First-principles data

crystal  functional  remark  result
α-Li3N(10-10) with a hexagonal TaB2(0001) overlayer  r2SCAN+rVV10  this method failed a lab check: work of separation  ideal work of separation 2.22 J/m²
β-Al1.25In0.25Ga0.5O3/β-(AlxGa1−x)2O3 (x = 0.25) heterojunction, pseudomorphic on β-Al0.5Ga1.5O3(010)  a dielectric-dependent hybrid+SOC  this method failed a lab check: barrier for holes  barrier height for holes going from β-Al1.25In0.25Ga0.5O3 to β-Al0.5Ga1.5O3 -0.186 eV
rhombohedral MnTiO3(0001) with a fcc Au(111) overlayer  r2SCAN+rVV10  -  d_min (film–substrate) 2.77 angstrom; interface dipole (ID) 1.00 eV
cubic GaAs(100) with a cubic CaS(100) overlayer  r2SCAN+rVV10  -  ideal work of separation 0.772 J/m²; d_min (film–substrate) 2.51 angstrom; interface dipole (ID) -1.38 eV